Simulation summary

RuAl in Pm-3m, free-standing 0.63 nm thick (110) film, 3 atomic layers, with 7.9 O atoms/nm² adsorbed in an ordered layer on the top face, 300 K, current along [001] by PBEsol on rescaled r2SCAN geometries (remark: not checked against measurements; functionals differ widely on its moments) → width-normalized ballistic conductance 9.71 G₀/nm, specific ballistic conductance G_b/A 1.19 ×10¹⁵ S/m², ballistic G/A as a fraction of the bulk value 0.931, σ/σ_bulk in the constant relaxation time approximation with τ = τ_bulk 0.657, ballistic conductance relative to the clean film along the same crystal direction 1.10
Rh in Fm-3m, free-standing (110) slab, 0.94 nm thick,, thickness 7 ML, temperature 300 K, current direction [001] by PBEsol on rescaled r2SCAN geometries (remark: not checked against measurements; functionals differ widely on its moments) → ballistic conductance per width G/W at -0.2 eV relative to the Fermi level 18.9 G₀/nm, ballistic conductance per width G/W at -0.1 eV relative to the Fermi level 20.1 G₀/nm, ballistic conductance per width G/W at +0.1 eV relative to the Fermi level 18.8 G₀/nm, ballistic conductance per width G/W at +0.2 eV relative to the Fermi level 18.8 G₀/nm
TaP in I4_1md, free-standing (112) slab, 1.09 nm thick,, 10-atomic-layer slab, asymmetrically terminated, topmost layer Ta, 300 K, J ∥ [11-1] by RPBE on rescaled r2SCAN geometries (remark: not checked against measurements; functionals differ widely on its moments) → ballistic conductance per width G/W at -0.2 eV relative to the Fermi level 3.40 G₀/nm, ballistic conductance per width G/W at -0.1 eV relative to the Fermi level 3.33 G₀/nm, ballistic conductance per width G/W at +0.1 eV relative to the Fermi level 2.86 G₀/nm, ballistic conductance per width G/W at +0.2 eV relative to the Fermi level 3.29 G₀/nm
Al3Sc in Pm-3m, free-standing (111) slab, 1.89 nm thick,, thickness 8 ML, temperature 300 K, current direction [10-1] by PBEsol on rescaled r2SCAN geometries (remark: not checked against measurements) → width-normalized ballistic conductance 9.17 G₀/nm, specific ballistic conductance G_b/A 0.378 ×10¹⁵ S/m², ballistic G/A as a fraction of the bulk value 0.656, σ/σ_bulk in the constant relaxation time approximation with τ = τ_bulk 0.361
NiAl in Pm-3m, free-standing 1.21 nm thick (110) film, 6 atomic layers, with 8.6 N atoms/nm² adsorbed in an ordered layer on the top face, 300 K, current along [001] by r²SCAN (remark: not checked against measurements; the adsorbed layer is unstable against desorbing as molecules) → width-normalized ballistic conductance 12.3 G₀/nm, specific ballistic conductance G_b/A 0.786 ×10¹⁵ S/m², ballistic G/A as a fraction of the bulk value 0.796, σ/σ_bulk in the constant relaxation time approximation with τ = τ_bulk 0.540, ballistic conductance relative to the clean film along the same crystal direction 0.788
TiN in Fm-3m, free-standing (111) slab, 1.83 nm thick,, 15 atomic planes, both outermost planes Ti, [10-1] transport at 300 K by RPBE on rescaled r2SCAN geometries (remark: not checked against measurements) → width-normalized ballistic conductance 14.6 G₀/nm, specific ballistic conductance G_b/A 0.611 ×10¹⁵ S/m², ballistic G/A as a fraction of the bulk value 0.497, σ/σ_bulk in the constant relaxation time approximation with τ = τ_bulk 0.264, G↑/(G↑ + G↓) in the ballistic limit (↑ = majority spin) 44 %
ZrN in Fm-3m, free-standing 1.15 nm thick (100) film, 5 atomic layers, 300 K, current along [001] by PBEsol on rescaled r2SCAN geometries (remark: not checked against measurements) → width-normalized ballistic conductance 14.3 G₀/nm, specific ballistic conductance G_b/A 0.972 ×10¹⁵ S/m², ballistic G/A as a fraction of the bulk value 0.918, σ/σ_bulk in the constant relaxation time approximation with τ = τ_bulk 0.803
WSi2 in I4/mmm, free-standing (110) slab, 2.27 nm thick,, thickness 10 ML, temperature 300 K, current direction [1-1-1] by RPBE on rescaled r2SCAN geometries (remark: not checked against measurements) → width-normalized ballistic conductance 8.86 G₀/nm, specific ballistic conductance G_b/A 0.299 ×10¹⁵ S/m², ballistic G/A as a fraction of the bulk value 1.88, σ/σ_bulk in the constant relaxation time approximation with τ = τ_bulk 0.941
Pt in Fm-3m, free-standing (111) slab, 0.9 nm thick,, thickness 4 ML, temperature 300 K, current direction [10-1] by PBEsol + non-self-consistent spin-orbit coupling (remark: not checked against measurements) → ballistic conductance per width G/W at -0.2 eV relative to the Fermi level 19.0 G₀/nm, ballistic conductance per width G/W at -0.1 eV relative to the Fermi level 19.1 G₀/nm, ballistic conductance per width G/W at +0.1 eV relative to the Fermi level 16.1 G₀/nm, ballistic conductance per width G/W at +0.2 eV relative to the Fermi level 15.9 G₀/nm
Mo in Im-3m, free-standing (111) slab, 1.82 nm thick,, thickness 20 ML, temperature 300 K, current direction [1-21] by PBEsol + non-self-consistent spin-orbit coupling on rescaled r2SCAN geometries (remark: not checked against measurements) → ballistic conductance per width G/W at -0.2 eV relative to the Fermi level 11.8 G₀/nm, ballistic conductance per width G/W at -0.1 eV relative to the Fermi level 9.91 G₀/nm, ballistic conductance per width G/W at +0.1 eV relative to the Fermi level 9.40 G₀/nm, ballistic conductance per width G/W at +0.2 eV relative to the Fermi level 10.6 G₀/nm
IrAl in Pm-3m, free-standing (110) slab, 0.64 nm thick,, thickness 3 ML, temperature 300 K, current direction [1-10] by RPBE on rescaled r2SCAN geometries (remark: not checked against measurements) → width-normalized ballistic conductance 7.10 G₀/nm, specific ballistic conductance G_b/A 0.856 ×10¹⁵ S/m², ballistic G/A as a fraction of the bulk value 2.66, σ/σ_bulk in the constant relaxation time approximation with τ = τ_bulk 1.96
Pd2Si in P-62m, free-standing 0.9 nm thick (0001) film, 5 atomic layers, both faces Pd/Si-terminated and cut 1.75 Å above the next Pd/Si layer, 300 K, current along [11-20] by PBEsol on rescaled r2SCAN geometries (remark: not checked against measurements) → width-normalized ballistic conductance 3.68 G₀/nm, specific ballistic conductance G_b/A 0.320 ×10¹⁵ S/m², ballistic G/A as a fraction of the bulk value 0.908, σ/σ_bulk in the constant relaxation time approximation with τ = τ_bulk 0.912
TaN in P-6m2, free-standing 0.72 nm thick (0001) film, 5 atomic layers, both faces Ta-terminated, with 6.7 N atoms/nm² adsorbed in an ordered layer on the top face, 300 K, current along [1-100] by PBEsol on rescaled r2SCAN geometries (remark: not checked against measurements) → ballistic conductance per width G/W at -0.2 eV relative to the Fermi level 7.75 G₀/nm, ballistic conductance per width G/W at -0.1 eV relative to the Fermi level 7.52 G₀/nm, ballistic conductance per width G/W at +0.1 eV relative to the Fermi level 6.35 G₀/nm, ballistic conductance per width G/W at +0.2 eV relative to the Fermi level 6.23 G₀/nm
TiSi2 in Fddd, free-standing 1.7 nm thick (001) film, with a the shortest axis and c the longest, 8 atomic layers, 300 K, current along [1-10] by PBEsol on rescaled r2SCAN geometries (remark: not checked against measurements) → ballistic conductance per width G/W at -0.2 eV relative to the Fermi level 10.1 G₀/nm, ballistic conductance per width G/W at -0.1 eV relative to the Fermi level 10.1 G₀/nm, ballistic conductance per width G/W at +0.1 eV relative to the Fermi level 11.8 G₀/nm, ballistic conductance per width G/W at +0.2 eV relative to the Fermi level 13.0 G₀/nm
Os in P6_3/mmc, free-standing (11-20) slab, 0.41 nm thick,, thickness 3 ML, temperature 300 K, current direction [0001] by RPBE on rescaled r2SCAN geometries (remark: not checked against measurements; functionals differ widely on its moments) → width-normalized ballistic conductance 8.00 G₀/nm, specific ballistic conductance G_b/A 1.50 ×10¹⁵ S/m², ballistic G/A as a fraction of the bulk value 1.06, σ/σ_bulk in the constant relaxation time approximation with τ = τ_bulk 0.530
Mo2N in I4_1/amd, free-standing (101) slab, 0.75 nm thick,, 12 atomic planes, both surfaces ending in Mo 0.94 Å above the adjacent Mo/N plane as cut, [1-1-1] transport direction, at 300 K by r²SCAN (remark: not checked against measurements) → width-normalized ballistic conductance 5.32 G₀/nm, specific ballistic conductance G_b/A 0.550 ×10¹⁵ S/m², ballistic G/A as a fraction of the bulk value 0.618, σ/σ_bulk in the constant relaxation time approximation with τ = τ_bulk 0.354
Ir in Fm-3m, free-standing (100) slab, 1.16 nm thick,, thickness: 6 atomic layers, top-side adsorbate: ordered H at 6.7 atoms/nm², temperature: 300 K, transport direction: [011] by PBEsol + non-self-consistent spin-orbit coupling on rescaled r2SCAN geometries (remark: not checked against measurements) → ballistic conductance per width G/W at -0.2 eV relative to the Fermi level 19.0 G₀/nm, ballistic conductance per width G/W at -0.1 eV relative to the Fermi level 17.9 G₀/nm, ballistic conductance per width G/W at +0.1 eV relative to the Fermi level 18.5 G₀/nm, ballistic conductance per width G/W at +0.2 eV relative to the Fermi level 17.9 G₀/nm
Ru in P6_3/mmc, free-standing (0001) slab, 0.64 nm thick,, thickness: 3 atomic layers, top-side adsorbate: ordered N at 7.9 atoms/nm², temperature: 300 K, transport direction: [1-100] by RPBE on rescaled r2SCAN geometries (remark: not checked against measurements) → ballistic conductance per width G/W at -0.2 eV relative to the Fermi level 11.3 G₀/nm, ballistic conductance per width G/W at -0.1 eV relative to the Fermi level 12.5 G₀/nm, ballistic conductance per width G/W at +0.1 eV relative to the Fermi level 11.9 G₀/nm, ballistic conductance per width G/W at +0.2 eV relative to the Fermi level 11.6 G₀/nm
Al in Fm-3m, free-standing (111) slab, 2.3 nm thick,, thickness 10 ML, temperature 300 K, current direction [1-21] by RPBE on rescaled r2SCAN geometries (remark: not checked against measurements) → ballistic conductance per width G/W at -0.2 eV relative to the Fermi level 35.7 G₀/nm, ballistic conductance per width G/W at -0.1 eV relative to the Fermi level 35.7 G₀/nm, ballistic conductance per width G/W at +0.1 eV relative to the Fermi level 35.4 G₀/nm, ballistic conductance per width G/W at +0.2 eV relative to the Fermi level 38.2 G₀/nm
Cu in Fm-3m, free-standing (100) slab, 1.07 nm thick,, thickness: 6 atomic layers, top-side adsorbate: ordered O at 7.8 atoms/nm², temperature: 300 K, transport direction: [011] by PBEsol on rescaled r2SCAN geometries (remark: not checked against measurements) → ballistic conductance per width G/W at -0.2 eV relative to the Fermi level 11.9 G₀/nm, ballistic conductance per width G/W at -0.1 eV relative to the Fermi level 12.0 G₀/nm, ballistic conductance per width G/W at +0.1 eV relative to the Fermi level 12.8 G₀/nm, ballistic conductance per width G/W at +0.2 eV relative to the Fermi level 11.5 G₀/nm
CuAl2 in I4/mcm, free-standing (100) slab, 0.8 nm thick,, [001] transport at 300 K, 8-atomic-layer slab with two Al-terminated surfaces, each cleaved 1.09 Å above the underlying Al layer by PBEsol on rescaled r2SCAN geometries (remark: not checked against measurements) → width-normalized ballistic conductance 8.37 G₀/nm, specific ballistic conductance G_b/A 0.810 ×10¹⁵ S/m², ballistic G/A as a fraction of the bulk value 0.708, σ/σ_bulk in the constant relaxation time approximation with τ = τ_bulk 0.754
NiSi in Pnma, free-standing (010) slab, 1.84 nm thick,, thickness: 11 atomic layers, top-side adsorbate: ordered H at 3.5 atoms/nm², temperature: 300 K, transport direction: [100] by r²SCAN (remark: not checked against measurements) → ballistic conductance per width G/W at -0.2 eV relative to the Fermi level 11.0 G₀/nm, ballistic conductance per width G/W at -0.1 eV relative to the Fermi level 11.5 G₀/nm, ballistic conductance per width G/W at +0.1 eV relative to the Fermi level 12.3 G₀/nm, ballistic conductance per width G/W at +0.2 eV relative to the Fermi level 12.4 G₀/nm
Ag in Fm-3m, free-standing (100) slab, 1.23 nm thick,, thickness 6 ML, temperature 300 K, current direction [011] by PBEsol on rescaled r2SCAN geometries (remark: not checked against measurements) → ballistic conductance per width G/W at -0.2 eV relative to the Fermi level 13.5 G₀/nm, ballistic conductance per width G/W at -0.1 eV relative to the Fermi level 13.6 G₀/nm, ballistic conductance per width G/W at +0.1 eV relative to the Fermi level 14.2 G₀/nm, ballistic conductance per width G/W at +0.2 eV relative to the Fermi level 14.5 G₀/nm
W in Im-3m, free-standing (110) slab, 1.35 nm thick,, thickness 6 ML, temperature 300 K, current direction [1-1-1] by r²SCAN (remark: not checked against measurements) → width-normalized ballistic conductance 18.2 G₀/nm, specific ballistic conductance G_b/A 1.05 ×10¹⁵ S/m², ballistic G/A as a fraction of the bulk value 1.26, σ/σ_bulk in the constant relaxation time approximation with τ = τ_bulk 1.04
TaAs in I4_1md, free-standing (112) slab, 0.45 nm thick,, 4-atomic-layer slab, asymmetrically terminated, topmost layer Ta, 300 K, J ∥ [11-1] by PBEsol + non-self-consistent spin-orbit coupling on rescaled r2SCAN geometries (remark: not checked against measurements; very sensitive to the Fermi level) → width-normalized ballistic conductance 0.266 G₀/nm, specific ballistic conductance G_b/A 0.0461 ×10¹⁵ S/m², ballistic G/A as a fraction of the bulk value 1.99, σ/σ_bulk in the constant relaxation time approximation with τ = τ_bulk 1.50
CoSi2 in Fm-3m, free-standing 0.82 nm thick (111) film, 8 atomic layers, both faces Si-terminated and cut 1.53 Å above the next Si layer, 300 K, current along [10-1] by PBEsol on rescaled r2SCAN geometries (remark: not checked against measurements) → ballistic conductance per width G/W at -0.2 eV relative to the Fermi level 8.10 G₀/nm, ballistic conductance per width G/W at -0.1 eV relative to the Fermi level 7.24 G₀/nm, ballistic conductance per width G/W at +0.1 eV relative to the Fermi level 7.07 G₀/nm, ballistic conductance per width G/W at +0.2 eV relative to the Fermi level 7.38 G₀/nm
NiSi2 in Fm-3m, free-standing (111) slab, 1.86 nm thick,, slab of 18 atomic planes cleaved to leave Si 0.78 Å above the underlying Ni plane on each face, conduction along [10-1] at 300 K by RPBE on rescaled r2SCAN geometries (remark: not checked against measurements) → ballistic conductance per width G/W at -0.2 eV relative to the Fermi level 10.8 G₀/nm, ballistic conductance per width G/W at -0.1 eV relative to the Fermi level 11.9 G₀/nm, ballistic conductance per width G/W at +0.1 eV relative to the Fermi level 13.3 G₀/nm, ballistic conductance per width G/W at +0.2 eV relative to the Fermi level 13.4 G₀/nm
Ni2Si in Pnma, free-standing (100) slab, 0.49 nm thick,, [010] transport at 300 K, 12-atomic-layer slab with two Ni-terminated surfaces, each cleaved 0.63 Å above the underlying Ni layer by r²SCAN (remark: not checked against measurements) → ballistic conductance per width G/W at -0.2 eV relative to the Fermi level 5.81 G₀/nm, ballistic conductance per width G/W at -0.1 eV relative to the Fermi level 5.12 G₀/nm, ballistic conductance per width G/W at +0.1 eV relative to the Fermi level 4.77 G₀/nm, ballistic conductance per width G/W at +0.2 eV relative to the Fermi level 4.69 G₀/nm
TiAl in P4/mmm, free-standing 0.23 nm thick (111) film, indices of the four-atom cell, 1 atomic layer, 300 K, current along [11-2] by r²SCAN (remark: not checked against measurements; magnetic here, unlike the bulk, perhaps spuriously) → width-normalized ballistic conductance 1.78 G₀/nm, specific ballistic conductance G_b/A 0.597 ×10¹⁵ S/m², ballistic G/A as a fraction of the bulk value 0.751, σ/σ_bulk in the constant relaxation time approximation with τ = τ_bulk 0.777, G↑/(G↑ + G↓) in the ballistic limit (↑ = majority spin) 73 %
MoSi2 in I4/mmm, free-standing (110) slab, 1.13 nm thick,, thickness: 5 atomic layers, top-side adsorbate: ordered N at 5.6 atoms/nm², temperature: 300 K, transport direction: [1-1-1] by RPBE on rescaled r2SCAN geometries (remark: not checked against measurements) → ballistic conductance per width G/W at -0.2 eV relative to the Fermi level 3.03 G₀/nm, ballistic conductance per width G/W at -0.1 eV relative to the Fermi level 3.41 G₀/nm, ballistic conductance per width G/W at +0.1 eV relative to the Fermi level 4.27 G₀/nm, ballistic conductance per width G/W at +0.2 eV relative to the Fermi level 4.19 G₀/nm
Au in Fm-3m, free-standing (111) slab, 3.1 nm thick,, thickness 13 ML, temperature 300 K, current direction [10-1] by PBEsol on rescaled r2SCAN geometries (remark: not checked against measurements) → ballistic conductance per width G/W at -0.2 eV relative to the Fermi level 35.3 G₀/nm, ballistic conductance per width G/W at -0.1 eV relative to the Fermi level 35.8 G₀/nm, ballistic conductance per width G/W at +0.1 eV relative to the Fermi level 36.5 G₀/nm, ballistic conductance per width G/W at +0.2 eV relative to the Fermi level 36.9 G₀/nm
CoSi in P2_13, free-standing (100) slab, 0.66 nm thick,, thickness: 12 atomic layers, termination on both faces: Co/Si cut 1.32 Å above the next Co/Si layer, temperature: 300 K, current direction: more conductive in-plane <100> by RPBE on rescaled r2SCAN geometries (remark: not checked against measurements; functionals differ widely on its moments) → width-normalized ballistic conductance 4.34 G₀/nm, specific ballistic conductance G_b/A 0.503 ×10¹⁵ S/m², ballistic G/A as a fraction of the bulk value 6.68, σ/σ_bulk in the constant relaxation time approximation with τ = τ_bulk 8.19, G↑/(G↑ + G↓) in the ballistic limit (↑ = majority spin) 69 %